First-principles data

Calculations on LaTaO4 (P21/c) with r2SCAN meta-GGA yield a calculated gap's slope with the logarithm of the volume of -0.21 eV, a gap's slope with pressure of 1.6 meV per GPa and a calculated least direct gap's slope with the logarithm of the volume of -0.16 eV.